Simulation summary

- a-SiO2 surface with OH coverage of 4.1 nm⁻², etch step (*O)2SiF2 + NH3(g) → (*O)SiF2(NH2) + *OH (NH3 breaking the Si-O back bond; once the site has reacted with 1 HF), site: Si, initial bonds: F 1.57 Å, F 1.58 Å, O 1.59 Å, O 1.61 Å, bond broken: 1.59 Å, cell area: 1.45 nm²: r2SCAN+rVV10 (remark: one patch of a glass that a learned potential made; one site of one small amorphous model; other bonds change too; the saddle covers only part of the step; the surface is metastable, as it has a lower form) Si-N distance at the transition state (a bond that the reaction forms) 1.80 Å, O-H distance at the transition state (a bond that the reaction forms) 1.97 Å, nitrogen–hydrogen separation in the transition state for the bond that breaks 1.03 Å, silicon–oxygen separation in the transition state for the bond that breaks 3.27 Å
- clean AlN (10-10), reaction SiH4(g) → SiH3* + H* (dissociative adsorption; SiH3 goes to the N atom and H to the Al atom) at two bonded surface atoms (bare Al and bare N), 1.23 nm² surface cell: r2SCAN+rVV10 d(Si–N) at the TS (bond formed) 2.54 Å, d(H–Al) at the TS (bond formed) 1.82 Å, transition-state interatomic distance of the Si–H bond broken in the reaction 1.56 Å, lower bound on the size of the imaginary frequency along the reaction coordinate at the TS 80 cm^-1
- dimerized Si(100)-(2×1) surface saturated with one H atom per dimer atom, reaction Si-H* + SiH3(NSi2H6) → Si-NSi2H6* + SiH4, 1.18 nm² supercell: r2SCAN+rVV10 (remark: the saddle covers only part of the step) dTS(Si–N) of the bond formed in the reaction 2.12 Å, dTS(Si–H) of the bond formed in the reaction 2.01 Å, Si–H separation at the saddle point for the bond that breaks 1.58 Å, lower bound for the imaginary normal-mode frequency of the first-order saddle point 93 cm^-1
- Co(0001) with 1 ML of H in fcc hollow sites, reaction SiMe3(NMe2) → SiMe3* + NMe2* (with further changes of bonds; SiMe3(NMe2) = (dimethylamino)trimethylsilane), 0.84 nm² supercell: r2SCAN+rVV10 Si–N separation at the saddle point for the bond that breaks 2.44 Å, lower bound for the imaginary normal-mode frequency of the first-order saddle point 161 cm^-1
- Pt(111) clean surface, reaction SiMe3(NMe2) → SiMe3* + NMe2* (dissociative adsorption), 1.07 nm² surface cell: r2SCAN+rVV10 (remark: its electronic state is in doubt) transition-state interatomic distance of the Si–N bond broken in the reaction 2.23 Å, lower bound on the size of the imaginary frequency along the reaction coordinate at the TS 88 cm^-1
- GaN(0001) surface with spectator H adatoms away from the reaction site, reaction SiH4(g) + NH2* → NH(SiH3)* + H2(g) (exchange with a surface group; the two bonds swap partners) at a surface Ga atom, θ_H = 0.75 ML, neighbouring Ga site occupied by H, cell area 1.05 nm²: r2SCAN+rVV10 (remark: the saddle covers only a later part of the step; the surface rearranged as it relaxed) d(Si–N) at the TS (bond formed) 1.74 Å, d(H–H) at the TS (bond formed) 0.89 Å, transition-state interatomic distance of the Si–H bond broken in the reaction 4.01 Å, transition-state interatomic distance of the N–H bond broken in the reaction 1.58 Å, lower bound on the size of the imaginary frequency along the reaction coordinate at the TS 506 cm^-1
- bare W(110), reaction SiMe2(NMe2)2 → SiMe2(NMe2)* + NMe2* (SiMe2(NMe2)2 = bis(dimethylamino)dimethylsilane), 1.13 nm² cell: r2SCAN+rVV10 (remark: crowded by its periodic images) Si–N separation at the saddle point for the bond that breaks 2.40 Å, lower bound for the imaginary normal-mode frequency of the first-order saddle point 85 cm^-1